First-principles data

compound  space group  theory  remark  formation energy [eV per atom]
BaPbTiSnO6  Ama2, #40  DFT (PBE)  -  -2.2
Ga3As2Sb  I-4m2, #119  DFT (PBEsol)  -  -0.2
CdCoAl4  Pmma, #51  MACE-MPA-0 (machine-learned potential)  -  -0.2
BiGe2SbTe5  P3m1  SCAN  doubtful: it includes the strain energy of another functional's geometry  -0.1